{"compound": "Si5C4Ge", "space_group": "Cm, #8", "system": "neutral Ge on the C site (Ge_C) (site 3 of 4), 30-atom supercell, referenced to the pure elements", "method": "DFT (PBEsol)", "remark": "doubtful", "formation energy [eV]": 2.80}
{"compound": "Y2TeO6", "space_group": "R-3", "system": "neutral Te interstitial, 36-atom cell, from the pure elements", "method": "SevenNet-l3i5 (machine-learned potential)", "formation energy [eV]": 1.82}
{"compound": "Co2NiSi6", "space_group": "C2/m, #12", "system": "neutral H interstitial (H_i), 36-atom supercell, referenced to the pure elements", "method": "r2SCAN meta-GGA", "remark": "doubtful: it includes the strain energy of another functional's geometry", "formation energy [eV]": 0.95}
{"compound": "CoNiSi4", "space_group": "R-3m", "system": "neutral Si-on-Ni antisite, 24-atom cell, from the pure elements", "method": "MACE-MPA-0 (machine-learned potential)", "formation energy [eV]": 2.97}
{"compound": "In2AsSb", "space_group": "P3m1, #156", "system": "neutral Cu interstitial (Cu_i), 36-atom supercell, referenced to the pure elements", "method": "MACE-MPA-0+D3(BJ) (machine-learned potential)", "formation energy [eV]": 1.31}
{"compound": "Si2GeSn", "space_group": "Cm, #8", "system": "neutral Si on the Sn site (Si_Sn) (site 2 of 3), 36-atom supercell, referenced to the pure elements", "method": "DFT (PBE)", "formation energy [eV]": -0.12}
{"compound": "Cs2Ni3Se4", "space_group": "Fmmm, #69", "system": "neutral Ni monovacancy (V_Ni) (site 2 of 2), 36-atom supercell, referenced to the pure elements", "method": "DFT (PBE)", "formation energy [eV]": 1.44}
{"compound": "NbW2SnS8", "space_group": "P-6m2", "system": "neutral W vacancy, 36-atom cell, from the pure elements", "method": "PET-OMat-S (machine-learned potential)", "remark": "doubtful: it includes the strain energy of another functional's geometry", "formation energy [eV]": 5.15}
{"compound": "MgCu2ZrC2", "space_group": "P4/mmm, #123", "system": "neutral Mg on the Zr site (Mg_Zr), 24-atom supercell, referenced to the pure elements", "method": "PET-MAD-S 1.6 (machine-learned potential)", "formation energy [eV]": 2.58}
{"compound": "Sn2S3Se", "space_group": "P-1", "system": "neutral Se interstitial, 24-atom cell, from the pure elements", "method": "DFT-LDA", "formation energy [eV]": 1.72}
{"compound": "B20 PtAl", "space_group": "P2_13, #198", "system": "neutral Al monovacancy (V_Al), platinum-rich, 32 atoms/cell", "method": "WC", "remark": "doubtful: it includes the strain energy of another functional's geometry", "formation energy [eV]": 1.35}
{"compound": "Si4GeC3", "space_group": "P-43m, #215", "system": "neutral Ge monovacancy (V_Ge), 32-atom supercell, referenced to the pure elements", "method": "DFT (PBE)", "formation energy [eV]": 1.07}
{"compound": "zinc-blende ZnSe", "space_group": "F-43m", "system": "neutral Li interstitial, 32-atom cell, Se-rich", "method": "MACE-MPA-0+D3(BJ) (machine-learned potential)", "formation energy [eV]": -0.64}
{"compound": "MoWS4", "system": "neutral W vacancy in a sheet, 36-atom cell, from the pure elements", "method": "DFT (PBEsol)", "formation energy [eV]": 7.40}
{"compound": "CSi7", "space_group": "P-4m2, #115", "system": "neutral Si on the C site (Si_C), carbon-rich, 32 atoms/cell", "method": "DFT (PBEsol)", "formation energy [eV]": -1.73}
{"compound": "GeSb2Se4", "system": "neutral Sb monovacancy (V_Sb) (site 2 of 2) in a sheet, 28-atom supercell, referenced to the pure elements", "method": "DFT-LDA", "remark": "doubtful: it includes the strain energy of another functional's geometry", "formation energy [eV]": 1.53}